Simulation summary

monoclinic YAlSe₃ (Cm) / r2SCAN+rVV10 / formation energy -1.56 eV per atom
tetragonal RhAuZn₂ (I4/mmm) / r²SCAN / reflectance (450 nm) 44 % / reflectance (550 nm) 51 % / reflectance (633 nm) 58 % / reflectance (650 nm) 59 %